First-principles data

* Cs2GaSnBr6 (cesium gallium tin bromide) (R3m): r²SCAN+rVV10 formation energy -1.34 eV per atom
* TlAgCdSe2 (thallium silver cadmium selenide) (Pnma): r²SCAN+rVV10 formation energy -0.44 eV per atom
* NaAcS2 (sodium actinium sulfide) (R-3m): HSE06 formation energy -2.01 eV per atom
* GaCr4S8 (F-43m): r2SCAN formation energy -0.95 eV per atom